Calculated properties

A neutral interstitial H atom (H(i)) in lonsdaleite Si (supercell size: 36 atoms) was studied in PBEsol, where its largest displacement magnitude among host-lattice atoms equals 0.436 angstrom.

Within PBEsol, tetragonal InAlN2 [P4/mmm] is found to have an atomic volume of 11 Å3/atom.

monoclinic Al2Ga2SiO8 [Cm] was studied in PBE, where its cell parameter a equals 12.23 angstrom, its unit-cell edge length b equals 2.931 angstrom and its c-axis length equals 9.282 angstrom.

Within LDA, Co2Cu [C2/m] is found to have an atomic volume of 10 Å3/atom.

A 2D form of rhombohedral C [R-3m] (3-layer stack) was studied in SCAN, where its theoretical E_gap equals 0.0 eV. As measured, C (graphene) has a band gap of 0.0 eV (monolayer, large-area graphene, zero-gap).

Within PBE, NiRu [P4/mmm] is found to have a density of states within about 0.2 eV of the Fermi energy of 1.311 states/eV per atom and a ⟨v_F⟩ of 3.897 10⁵ m/s.

Within PBEsol, a neutral Pd vacancy in Pd3Pb2S2 [R-3m] (28-atom cell, from the pure elements) is found to have a ΔE_f of 0.6 eV.

trigonal Si2GeSn(11-20) [P3m1] (film thickness: 4.1 Å, termination: H) was studied in HSEsol, where its theoretical minimum vertical band gap equals 3.878 eV.